Simulation summary

compound & symmetry & method & electronic density of states at the Fermi level N(E$_F$) [per eV per atom] \\
\hline
Y4Pt2In5 & P2/m & DFT-r2SCAN & 0.56 \\